Ru(10-10) with a terrace Cl coverage of 1.1 nm⁻², etch step *RuCl2 + *Cl → RuCl3(g) (the Ru is an adatom, and takes Cl from the terrace), 0.92 nm² slab cell by r2SCAN+rVV10 (remark: its electronic state is in doubt; r2SCAN+rVV10's magnetism here may be an artefact) -> r(Ru-Cl) at the TS, bond formed 3.31 Å, Ru-Cl separation at the saddle point (bond broken in the reaction) 3.49 Å, lower bound on the barrier's imaginary frequency along the reaction coordinate at the transition state 67 cm-1